DFT results

We ran r²SCAN on RhPb (P6/mmm) and found that its electric field gradient V$_{zz}$ at Rh is 5.25 ×10²¹ V/m² and its η of the EFG at Rh is 0.69.
We ran r²SCAN on Rh4GeSb3 (Pm) and found that its E$_f$ is -0.54 eV per atom.
When KLa(SO$_4$)$_2$·H$_2$O (P3$_2$21, No. 154) is calculated with r²SCAN, the E_above_hull is 8 meV/atom, the cohesive energy is 4.76 eV per atom and the density is 3.25 g/cm3.
We ran r²SCAN on Pd$_9$Rh$_3$Ta$_4$ (P$\bar{6}$m2, No. 187) and found that its Ta-5d N(E$_F$) per eV per Ta atom is 0.50, its Rh-4d N(E$_F$) per eV per Rh atom is 0.17 and its Pd-4d N(E$_F$) per eV per Pd atom is 0.11.
We ran r2SCAN+rVV10 on H$_8$N$_2$S$_5$ (P2$_1$/c, No. 14) and found that its average Bader charge of N is -1.18 e, its average Bader charge of H is 0.48 e and its average Bader charge of S is -0.29 e.
When CuTi$_4$Zn (P4/mmm, No. 123) is calculated with r²SCAN, the modulus of elasticity in shear is 59.1 GPa, the E-modulus is 154 GPa, the Poisson's ratio σ is 0.30, the density is 5.67 g/cm3, the inverse volume compressibility is 128 GPa and the A$_U$ is 2.9.
We ran r2SCAN+U on Cu2NiO4 (Fdd2) and found that its E$_f$ is -0.70 eV per atom.
We ran r2SCAN+rVV10 on AsBaCaF (P4/nmm, No. 129) and found that its modulus of elasticity in shear is 17.4 GPa, its E-modulus is 45.5 GPa, its Poisson's ratio σ is 0.31, its density is 4.29 g/cm3, its inverse volume compressibility is 38.1 GPa and its A$_U$ is 1.3.
We ran r2SCAN+rVV10 on Ba$_6$Cl$_2$SSe$_3$ (C2/m, No. 12) and found that its average Bader charge of Ba is 1.33 e, its average Bader charge of Se is -1.52 e, its average Bader charge of S is -1.57 e and its average Bader charge of Cl is -0.93 e.
We ran r²SCAN on NbPdSi (Pnma, No. 62) and found that its CIELAB lightness L* is 78, its a* coordinate in CIELAB color space is -2, its b* (CIELAB color) is 2 and its CIELAB chroma C* is 3.
When AsLa$_4$PTe$_2$ (P2/m, No. 10) is calculated with r2SCAN+rVV10, the interband ε$_2$ at 0.5 eV is 8.5, the interband ε$_2$ at 0.75 eV is 10, the interband ε$_2$ at 1 eV is 5.8, the interband ε$_2$ at 1.25 eV is 2.4, the interband ε$_2$ at 1.5 eV is 1.3 and the interband ε$_2$ at 2 eV is 1.6.
When TaAu5 (P-62m) is calculated with r²SCAN, the calculated band gap with SOC is 0.00 eV.
When AlMgRh$_4$Sc$_2$ (P4/mmm, No. 123) is calculated with r²SCAN, the 3d-projected electron count per Sc site in the occupied bands is 1.8, the centroid of the occupied Sc 3d PDOS (E$_F$ = 0) is -2.57 eV, the 4d-projected electron count per Rh site in the occupied bands is 8.5, the centroid of the occupied Rh 4d PDOS (E$_F$ = 0) is -2.44 eV, the 3p-projected electron count per Al site in the occupied bands is 2.2 and the centroid of the occupied Al 3p PDOS (E$_F$ = 0) is -3.31 eV.
When CsZnCl3 (C2/m, monoclinic) is calculated with r2SCAN+rVV10 shifted to the HSE06 gap, the n (λ = 589 nm, E at 41° to a) is 1.67, the index of refraction at 589 nm for light polarized 40° from the c-axis is 1.71 and the refractive index n$_b$ at 589 nm is 1.71.
We ran r2SCAN+U on Mn3Nb6O11 (P-3m1) and found that its hole effective mass m$_h$* in the (001) plane is 1.9 m_e and its c-axis hole mass m$_h$,c is 13 m_e.
When Cl$_6$CsMgMn (C2, No. 5) is calculated with r2SCAN+U+rVV10, the electron mass parallel to the b-axis is 5.8 m_e, the [101]-direction electron mass is 6.8 m_e and the effective mass m$_n$* for electrons 9° away from [10$\bar{1}$] is 40 m_e.
We ran r²SCAN on AgMg$_4$Pd$_5$ (P4/mmm, No. 123) and found that its electric field gradient V$_{zz}$ at Ag is 0.89 ×10²¹ V/m² and its η of the EFG at Ag is 0.00.
When Pd2ZnIn (P4/mmm) is calculated with r²SCAN, the interband ε$_2$ at 3 eV is 9.1 and the interband ε$_2$ at 5 eV is 7.1.
When AuNb$_6$Ta$_5$ (Immm, No. 71) is calculated with r²SCAN, the intraband plasma frequency is 4.94 eV, the RMS Fermi velocity is 4.29 ×10⁵ m/s, the interconnect figure of merit ρλ is 9.48 ×10⁻¹⁶ Ω m², the min. plasma freq. is 4.26 eV, the plasma frequency along the direction where it is highest is 5.87 eV and the figure of merit ρλ along the optimal transport axis is 7.18 ×10⁻¹⁶ Ω m².
When Ag$_2$GaZn (Fm$\bar{3}$m, No. 225) is calculated with r²SCAN, the E$_f$ is 0.04 eV per atom.
We ran r²SCAN on Sc2Zn2Sn (P4/mbm) and found that its average Bader charge of Sc is 1.48 e, its average Bader charge of Zn is -1.03 e and its average Bader charge of Sn is -0.89 e.
We ran r2SCAN+rVV10 on Cl$_7$Ga$_2$SbTe$_4$ (P2$_1$/c, No. 14) and found that its m$_e$* is 1.40 m_e.
We ran r²SCAN on Fe$_3$Si$_2$V (P$\bar{3}$m1, No. 164) and found that its product of resistivity and electron mean free path along the least favourable axis is 63.4 ×10⁻¹⁶ Ω m².
When KAuIn3 (I4mm) is calculated with r²SCAN, the interband ε$_2$ at 3 eV is 9.8 and the interband ε$_2$ at 5 eV is 3.4.